r2SCAN gives orthorhombic Mg2CdS2Te (Cmc21) (remark: doubtful) a hole effective mass (harmonic mean over directions) of 2.041 m_0. HSE06 predicts that tetragonal K2MgCl2I2 (I4/mmm) (under 1 GPa pressure) has an a of 4.983 angstrom, a cell parameter along the c axis of 17.50 angstrom, a crystal density of 3.265 g/cc, an average nearest-neighbor distance of 2.864 angstrom, a minimum first-shell distance around I of 2.904 angstrom and a maximum distance from I to its first-shell neighbors of 2.904 angstrom. mBEEF gives rhombohedral In3Ga5As8 (R3m) (remark: doubtful: the gap is so narrow that the bands may be crossed or inverted) a calculated band gap of 0.12 eV. r2SCAN predicts that orthorhombic V4W4Sn (Imm2) (under 8 GPa pressure) has an atomic volume of 14.8 Å³/atom. r2SCAN predicts that cubic NbMo (Pm-3m) has a D(E) averaged from about 0.2 eV below to about 0.2 eV above EF of 0.551 states/eV per atom and a ⟨vF⟩ of 8.780 10⁵ m/s. r2SCAN+rVV10+SOC gives orthorhombic titanium oxybromide (TiOBr) (Pmmn) a D(E) averaged from about 0.2 eV below to about 0.2 eV above EF of 0.542 states/eV per atom. HSE06 predicts that tetragonal CuAuSn (I4/mmm) (+2% equibiaxial strain in (001)) has a D(E) averaged from about 0.2 eV below to about 0.2 eV above EF of 0.259 states/eV per atom and a mean in-plane stress σ∥ (positive = tensile) of 2.832 GPa. LDA gives trigonal Sc2Zn2O5 (P-3m1) an atomic volume of 10.8 Å³/atom. r2SCAN gives tetragonal NiAu3In (I4mm) (under 20 GPa pressure) a D(E) averaged from about 0.2 eV below to about 0.2 eV above EF of 0.420 states/eV per atom. BEEF-vdW gives ZrMnCoSn (F-43m) a stiffness matrix element C44 of 89.29 GPa, a Poisson's ratio (Voigt–Reuss–Hill average) of 0.264, a vL (polycrystal) of 5.689 km s⁻¹, a polycrystalline shear wave velocity of 3.222 km s⁻¹ and a Debye characteristic temperature from elastic data of 427.5 K. EAM (force field) predicts that rhombohedral Pd6Cu (R-3) has a GH of 50.22 GPa, a Hill-averaged Young's modulus of 138.4 GPa, a stiffness matrix element C11 of 271.6 GPa, a stiffness matrix element C12 of 154.2 GPa, a stiffness matrix element C13 of 138.4 GPa and a stiffness matrix element C33 of 287.2 GPa. PBEsol gives triclinic Ag2HgBr2I2 (P1) a bulk modulus K of 14 GPa.